Task: estimate the PET-MAD-S 1.6 (machine-learned potential) result for cubic Al2Pd (space group Fm-3m) ((001)-plane biaxial strain: +2.4%).
Answer: volume 17.6 Å³ per atom

Task: estimate the GGA-PBEsol result for tetragonal NbWSi4 (space group P4/nmm).
Answer: volume 13.9 Å³ per atom

Task: estimate the HSE result for monoclinic Sc2TeSe3 (space group Cm).
Answer: volume 22.9 Å³ per atom

Q: What does HSE06+D3 give for triclinic TiSe2Cl2 (space group P-1)?
A: The volume is 23.7 Å³ per atom.

Task: estimate the GGA-PBEsol result for LuScTiCo3 (space group C2/m).
Answer: volume 14.6 Å³ per atom

Q: What does SevenNet-l3i5 (machine-learned potential) give for Ca2AuCu (space group Fm-3m)?
A: The volume is 23.5 Å³ per atom.

Task: estimate the PET-OMat-S (machine-learned potential) result for GaAlNAs (space group P2221) (+2% biaxial strain in the (010) plane).
Answer: volume 16.9 Å³ per atom

Q: What does r²SCAN give for NbNi6Cd (space group P4/mmm)?
A: The volume is 12.2 Å³ per atom.

Q: What does r²SCAN give for orthorhombic Ge3SnO8 (space group Pmmm)?
A: The volume is 10.0 Å³ per atom.

Q: What does GGA-PBEsol give for tetragonal Ge3Sn (space group P-4m2)?
A: The volume is 25.6 Å³ per atom.

Task: estimate the MACE-MPA-0 (machine-learned potential) result for monoclinic MgSbSe2I (space group C2/m) (under uniaxial strain of +0.8% in the [100] direction).
Answer: volume 29.1 Å³ per atom

Task: estimate the r²SCAN result for trigonal Tl3Pd2 (space group P-3m1) ((10-10)-plane biaxial strain: -1.6%).
Answer: volume 22.0 Å³ per atom

Task: estimate the GGA-PBEsol result for orthorhombic Cd2MgO3 (space group Immm).
Answer: volume 11.9 Å³ per atom

Task: estimate the GGA-PBEsol result for tetragonal InRhIrTi (space group I-4m2) ((001)-plane biaxial strain: -1%).
Answer: volume 15.2 Å³ per atom

Q: What does HSE give for tetragonal CoNbTiSi2 (space group I-4m2)?
A: The volume is 15.3 Å³ per atom.

Task: estimate the PET-MAD-S 1.6 (machine-learned potential) result for RbCdIrH6 (space group F-43m).
Answer: volume 11.9 Å³ per atom